First-principles data

Pt9NiMg2 in No. 123
functional: r2SCAN
DOS at the Fermi level (SOC included): 0.92 per eV per atom
E_coh with spin-orbit coupling: 4.95 eV atom⁻¹